When Cs2WI2Cl4 [I4/mmm] is calculated with r²SCAN+U+rVV10, the mean electron mass is 4.70 electron masses. We ran r²SCAN on BiCuSF2 [Cmcm] and found that its energy of formation is -1.5 eV per atom.